Simulation summary

formula; symmetry; theory; ⟨dNN⟩ (N site, 6-fold coordination) [Å]
monoclinic Nb2Ta2AsN3; C2; DFT-LDA; 2.298
monoclinic NbTaAsN; Pc; GGA-PBE; 2.428